Calculated properties

Compound, Space group, System, Method, Density of states within about 0.2 eV of the Fermi level [states/eV per atom], Spin polarisation near the Fermi level [%], Largest spin moment on one atom [μB]
MnNbAs2, P-3m1, "(10-10) surface, 12.4 Å film", PBE, 0.719, -23.21, 3.296